First-principles data

orthorhombic ZrSc2N2 [Immm, No. 71]
functional: r2SCAN+rVV10
enthalpy of formation: -1.76 eV atom⁻¹

rhombohedral Sn2In3GeSb3 [R3, No. 146]
functional: HSE06 hybrid DFT
enthalpy of formation: 0.04 eV atom⁻¹

Cs3KAg2P2 [Pm]
functional: SOGGA11
remark: doubtful: it includes the strain energy of another functional's geometry
enthalpy of formation: -0.03 eV atom⁻¹

tetragonal NiFe2Mn2 [I4mm, No. 107]
functional: r2SCAN+rVV10
remark: doubtful: it includes the strain energy of another functional's geometry
enthalpy of formation: 0.03 eV atom⁻¹

monoclinic BiAsSeTe2 [P2/m, No. 10]
functional: r2SCAN+rVV10
enthalpy of formation: -0.17 eV atom⁻¹

orthorhombic GaY4N5 [Immm, No. 71]
functional: DFT-LDA
remark: doubtful: it includes the strain energy of another functional's geometry
enthalpy of formation: -1.64 eV atom⁻¹

cubic InNiRhCd [F-43m, No. 216]
functional: HSE06 hybrid DFT
enthalpy of formation: -0.29 eV atom⁻¹

YRh2Sn [I4/mmm]
functional: r2SCAN meta-GGA
enthalpy of formation: -0.83 eV atom⁻¹